B2 In1 N3 in Cm, No. 8 / GGA-PBE / minimum first-shell coordination distance d_min of B 1.450 Å / distance from B to its farthest first-shell neighbor 1.521 Å
Al1 B3 N4 in C2/m, No. 12 / r2SCAN+D3(BJ) / minimum first-shell coordination distance d_min of B 1.391 Å / distance from B to its farthest first-shell neighbor 1.503 Å
ordered Hf0.5Ti0.5B in P2_1/m, No. 11 / GGA-PBE / minimum first-shell coordination distance d_min of B 1.852 Å / distance from B to its farthest first-shell neighbor 1.856 Å